Calculated properties

Zr solute at the Σ3 (112)[1-10] STGB in fcc Al (Al substitutional site, 3.7 Å off the boundary plane, 1 solute/0.78 nm²) was studied in r²SCAN (remark: this method missed its lab check; may depend on the cell's size), where its segregation energy from a substitutional site in bulk Al (negative if bound) equals -0.03 eV.